We ran PBEsol on the A step, running along a close-packed direction and exposing a square microfacet, on Ti-terminated (111) terraces of TiN (Fm-3m) (unreconstructed, one layer high, from the vicinal (335) surface with terraces 9.5 Å wide, second lowest-energy edge termination in PBEsol at midway chemical potentials, whose least coordinated atom is Ti with 3 neighbours, with 0.33 more N atoms per period than the crystal and its terraces would have) (remark: the same calculation in r2SCAN+rVV10 missed its lab check; the unreconstructed terrace may be unstable against steps) and found that its step formation energy per period at chemical potentials midway between the elemental limits is -402 meV, its E_step per unit length (μ midway between the pure-element limits) is -135.0 meV/Å, its step formation energy per period in the Ti-rich limit (μ_Ti of pure Ti) is 246 meV and its step formation energy per period in the N-rich limit (μ_N of pure N) is -1050 meV.
When the step along [3-31] on the (110) surface of WSi2 (C11b structure, unreconstructed, one layer high, from the vicinal (5 4 -3) surface with terraces 10.2 Å wide) is calculated with r2SCAN+rVV10 on rescaled PBEsol geometries (remark: this method missed its lab check), the step energy per repeat unit along the edge is 1056 meV and the step line energy is 134.6 meV/Å.
When the [0001] step on the (10-10) surface of Co (P63/mmc) (unreconstructed, terrace ending in a close pair of planes, one layer high, from the vicinal (6-1-50) surface with terraces 13.5 Å wide, lowest-energy edge termination in PBEsol, whose least coordinated atom is Co with 7 neighbours) is calculated with LDA on rescaled PBEsol geometries (remark: the same calculation in r2SCAN+rVV10 missed its lab check), the step energy per repeat unit along the edge is 701 meV and the step line energy is 178.8 meV/Å.
When the step along [011] on the (100) surface of Pt (Fm-3m) (unreconstructed, one layer high, from the vicinal (5 -1 1) surface with terraces 6.9 Å wide) is calculated with LDA on rescaled PBEsol geometries (remark: the same calculation in r2SCAN+rVV10 missed its lab check; not converged with the slab's thickness or the k-mesh), the step energy per repeat unit along the edge is 66 meV and the step line energy is 23.9 meV/Å.